First-principles data

Crystal; Space group; System; expt.; Method; Theoretical direct band gap [eV]
cubic CsPbF₃; Pm-3m; +1% uniaxial strain parallel to [111]; -; HSE06@PBE; 3.299
lonsdaleite (C); P63/mmc; at 8 GPa; C (diamond, Fd-3m) at ambient pressure: smallest direct gap = 7.3 eV (298 K); PBE0@PBE; 7.018